DFT results

r²SCAN predicts that Nb5Pt3 (P6_3/mcm, No. 193) (remark: the magnetic order is undecided) has a largest atom-resolved magnetic moment of 0.33 μB, a μ0M of 0.12 T, a magnitude of the spin polarisation P at the Fermi energy of 18 % and a lowest energy among non-FM spin configurations, referenced to FM of 1 meV per magnetic atom.

r2SCAN+rVV10 gives Pb15VS48 (P1, No. 1) a largest atom-resolved magnetic moment of 1.62 μB, a μ0M of 0.00 T and a lowest energy among non-FM spin configurations, referenced to FM of -15 meV per magnetic atom.

r²SCAN gives HfVAs (I4/mmm, No. 139) a largest atom-resolved magnetic moment of 0.93 μB, a μ0M of 0.00 T, a magnitude of the spin polarisation P at the Fermi energy of 0.00 % and a lowest energy among non-FM spin configurations, referenced to FM of -19 meV per magnetic atom.

BEEF-vdW gives Gd2W4O15 (P2_1/c, No. 14) (remark: the magnetic order is undecided) a largest atom-resolved magnetic moment of 6.85 μB, a μ0M of 0.00 T and a lowest energy among non-FM spin configurations, referenced to FM of 0.0 meV per magnetic atom.